Computed values

Within LAK, orthorhombic NiGe [No. 62] is found to have a near-Fermi-level density of states (DOS, window half-width ≈ 0.2 eV) of 0.300 states/eV per atom.

Fe3Cu3Sb2 [P-4m2] was studied in BLYP, where its near-Fermi-level density of states (DOS, window half-width ≈ 0.2 eV) equals 0.766 states/eV per atom, its electron spin polarization in an energy window around EF equals -45.49 % and its max. atomic spin moment ms equals 2.380 μB.

Within GGA-PBE, TiW₂Ta [No. 47] (in the unit cell of TaW₂Mo) is found to have a near-Fermi-level density of states (DOS, window half-width ≈ 0.2 eV) of 1.230 states/eV per atom and a Fermi-surface average of vF of 4.439 10⁵ m/s.

Li₆CSe [No. 187] (at a pressure of 9 GPa) was studied in RPBE, where its near-Fermi-level density of states (DOS, window half-width ≈ 0.2 eV) equals 0.103 states/eV per atom.

PtSi [Pm-3m] (on the lattice of CoSi) was studied in GGA-PBE, where its near-Fermi-level density of states (DOS, window half-width ≈ 0.2 eV) equals 0.213 states/eV per atom and its Fermi-surface average of vF equals 11.84 10⁵ m/s.

AlCu [R-3m] was studied in rSCAN, where its near-Fermi-level density of states (DOS, window half-width ≈ 0.2 eV) equals 0.293 states/eV per atom and its Fermi-surface average of vF equals 9.806 10⁵ m/s.

ordered Hf₀.₂Zr₀.₈N [No. 166] (+3% uniaxial deformation along [0001]) was studied in optB88-vdW, where its near-Fermi-level density of states (DOS, window half-width ≈ 0.2 eV) equals 0.345 states/eV per atom and its uniaxial stress (tension positive) equals 9.221 GPa.

Within GGA-PBE, Ta₃HfSi₃Ge [No. 6] is found to have a near-Fermi-level density of states (DOS, window half-width ≈ 0.2 eV) of 0.541 states/eV per atom.